crystal & space group & system & theory & remark & result & experiment \\
\hline
Ca8N2Sb2TeSe & Amm2 & - & HSE06 & - & computed bandgap 1.5 eV & - \\
NiPdAg2O4 & P2/m & - & PBEsol & - & lowest zone-center optical phonon frequency (negative if imaginary) 36.10 cm^-1 & - \\
MoSi2-type AlAu2 & - & - & EAM (force field) & - & cell volume per atom 17 Å³ per atom & - \\
MgLaAl2 & P4/mmm & - & HSE06 & - & density of states within about 0.2 eV of the Fermi energy 0.301 states/eV per atom; Voigt–Reuss–Hill shear modulus 45.98 GPa; Young's modulus E in the Hill approximation 108.4 GPa; elastic stiffness c11 107.2 GPa; elastic stiffness c12 18.73 GPa; elastic stiffness c13 35.38 GPa & - \\
Ba4Ge3O10 & I4/mmm & +1.5% [110] uniaxial strain, lateral dimensions fixed & rigid-ion Morse (force field) & - & lowest zone-center optical phonon frequency (negative if imaginary) 61.85 cm^-1 & - \\
Ga4InIrY & P4/mmm & - & r²SCAN & - & lattice parameter along the a axis 4.409 angstrom; c lattice constant 6.836 angstrom; density ρ 8.433 g/cm3; mean nearest-neighbour (NN) spacing 2.703 angstrom & - \\
Rh2FeSb & I4/mmm & - & PBEsol & without LO-TO splitting & highest optical phonon frequency at Γ 218 cm^-1 & - \\
LiNO2 & Imm2 & - & RPA@r2SCAN & - & formation energy from the elements -0.9 eV/atom & LiNO2 (phase not stated): formation enthalpy = -0.9649 eV/atom (298 K) \\
ordered K0.5Li0.5AlSi & P4mm & - & PBEsol+D3 & - & density of states within about 0.2 eV of the Fermi energy 0.147 states/eV per atom & - \\
Mo2NbSi4Ti & Pm & - & HISS & - & computed bandgap 0.0 eV & - \\
BaPbO3 & R-3 & - & HISS+SOC & - & computed direct band gap 3.951 eV & - \\
Co2GeNiSi2 & P4mm & lattice fixed to that of RuCo2GeSi2 & LDA+SOC & - & computed bandgap 0.0 eV & - \\
CN3Ta2Ti2 & Pm & - & LAK & - & density of states within about 0.2 eV of the Fermi energy 0.283 states/eV per atom; spin polarization around the Fermi energy -3.61 %; largest single-site spin moment (m_max) 0.732 μ_B & - \\
MgCd4Se5 & R3m & -2.4% biaxial strain in the (0001) plane & HISS & - & computed direct band gap 2.117 eV; elastic strain energy 9.659 meV/atom; average in-plane stress (tensile positive) -2.334 GPa & - \\
CScY2Zn & P4/mmm & - & LDA & - & computed bandgap 0.0 eV & - \\
AlMo2W & P4/mmm & - & r²SCAN & - & density ρ 10.78 g/cm3; mean nearest-neighbour (NN) spacing 2.720 angstrom; lattice parameter along the a axis 3.275 angstrom; c lattice constant 5.784 angstrom; mean bond length between the Mo site and its 14 nearest neighbours 2.909 angstrom & - \\
CInOSc & R-3m & - & r²SCAN & - & formation energy from the elements -1.3 eV/atom & - \\
Ti2N & P-3m1 & - & PBEsol+DMFT & - & largest paramagnetic-state d-shell local moment at long times 0.147 μ_B; largest equal-time local magnetic moment of any d shell 1.539 μ_B; quasiparticle mass enhancement 1/Z 1.185 & - \\
ordered LiSr0.5Ca0.5Sb & P-3m1 & - & PBEsol & - & bulk modulus B_0 38 GPa & - \\
AgInS2 & Pmn21 & - & LAK & - & computed bandgap 0.0 eV & AgInS2 (chalcopyrite, I-42d): band gap = 1.9 eV (298 K, low-temperature form) \\
NaLi3Sr2Se4 & Cm & - & HSE06+BSE & - & ground-state direct-exciton binding energy 0.560 eV; RI at 589 nm (incl. excitons) 2.397 & - \\
CuGeZn2 & Pmm2 & - & HSE06 & - & computed bandgap 0.0 eV & - \\
tiemannite (HgSe) & - & -3% biaxial strain parallel to (111) & SCAN & - & elastic strain energy 13.65 meV/atom; average in-plane stress (tensile positive) -2.457 GPa & - \\
AlCuGaRu & F-43m & lattice fixed to that of RuPdGaAl & LDA & - & computed bandgap 0.0 eV & - \\
Ca2NaOP & P4/mmm & - & HSE06 & - & computed bandgap 1.8 eV & - \\
P2SeVY4 & P2/m & - & r²SCAN & - & cell volume per atom 24 Å³ per atom & - \\
HfZr2VN4 & Pmmm & on the lattice of HfZr2NbN4 & GAM & - & magnetization M 0.3 Bohr magnetons per atom & - \\
Ge5La & Immm & +0.75% biaxial strain parallel to (100) & r²SCAN & - & lowest zone-center optical phonon frequency (negative if imaginary) 72.91 cm^-1 & - \\
C2NNbZr2 & P-3m1 & - & HSE06 & - & density of states within about 0.2 eV of the Fermi energy 0.192 states/eV per atom & - \\
Ca3InO & Pm-3m & - & HSE06 & without LO-TO splitting & highest optical phonon frequency at Γ 275 cm^-1 & - \\
FrH3K2 & P-3m1 & - & r²SCAN & - & static dielectric constant κ 9 & - \\
Na2AuCl & Fm-3m & - & HSE06 & - & computed bandgap 2.1 eV & - \\